Simulation summary

## Nb₂Au₂Al [Cmmm]
DFT-r2SCAN results
field gradient Vzz (Nb): -3.68 ×10²¹ V/m²
field gradient's asymmetry (Nb): 0.69
quadrupole coupling size (Nb): 28.5 MHz
highest NQR line (Nb): 4.56 MHz
field gradient Vzz (Al): 2.07 ×10²¹ V/m²
field gradient's asymmetry (Al): 0.04

## V2W3Mo3 [Immm]
DFT-r2SCAN results
resistivity times mean free path along worst axis: 11.6 ×10⁻¹⁶ Ω m²

## Ca₂Ni₄SnGe₃ [P4̄m2]
DFT-r2SCAN results
states at Fermi level with spin-orbit coupling: 0.51 per eV per atom

## Tl2CdInCl5 [Immm]
r²SCAN+rVV10 shifted to the HSE06 gap results
refractive index at long wavelengths: 1.99
electronic permittivity: 3.96
refractive index at 589 nm: 2.06
birefringence at long wavelengths: 0.046
birefringence at 589 nm: 0.051
Abbe number: 20